DFT results

Q: What does r2SCAN+rVV10 give for amorphous B58Si42 at 2.279 g/cm³ (remark: a learned potential made the glass)?
A: The Young's modulus is 164 GPa, the mean number of nearest neighbours is 4.99, the mean bond length ⟨d⟩ is 2.005 angstrom, the formation energy per atom is 0.294 eV atom⁻¹ and the hydrostatic pressure P is -4.6 GPa.

Task: estimate the r2SCAN with HSE06's shift result for amorphous Ge$_{33}$Sb$_{15}$As$_{14}$Se$_{38}$ (remark: a learned potential made the glass).
Answer: n(1550 nm) 3.876

Task: estimate the r2SCAN with HSE06's shift result for amorphous Ge$_{13}$Te$_{45}$Se$_{42}$ (remark: a learned potential made the glass; this method failed a lab check: Tauc gap, between like materials).
Answer: computed optical band gap E$_g$ from the Tauc plot 0.953 eV

Task: estimate the r2SCAN with HSE06's shift result for amorphous Si$_{27}$C$_{37}$N$_{23}$H$_{13}$ (ρ = 2.996 g/cm³) (remark: a learned potential made the glass; this method failed a lab check: refractive index).
Answer: n(633 nm) 2.474

Q: What does r2SCAN+rVV10 give for amorphous Si$_{22}$Ge$_{10}$Se$_{44}$Te$_{24}$ (remark: a learned potential made the glass)?
A: The volumetric mass density is 4.042 g/cc, the Young's modulus is 15.6 GPa, the mean number of nearest neighbours is 2.65, the mean bond length ⟨d⟩ is 2.411 angstrom and the formation energy per atom is -0.227 eV atom⁻¹.

Q: What does r2SCAN meta-GGA give for amorphous Al40Hf33Sc27 oxide (remark: a learned potential made the glass)?
A: The static relative permittivity ε$_r$ is 15.8.

Q: What does r2SCAN meta-GGA give for amorphous 32.6Ta$_2$O$_5$-48.5HfO$_2$-18.9Al$_2$O$_3$ (mol%) (remark: a learned potential made the glass)?
A: The static relative permittivity ε$_r$ is 15.1.

Q: What does a learned potential give for amorphous Ga$_{10}$Si$_8$Te$_{82}$?
A: The volumetric mass density is 5.288 g/cc, the number density (ρ$_N$) is 27.97 atoms/nm³ and the mean number of nearest neighbours per atom is 2.578.